r2SCAN gives Li₂HfAs₂ (lithium hafnium arsenide) (space group No. 164) a volume per atom of 18.4 Å^3/atom.